{"compound": "CaCu4P2", "space_group": "P42/mnm, tetragonal", "method": "PET-OMAD-S (machine-learned potential)", "ΔEf [eV atom⁻¹]": -0.50}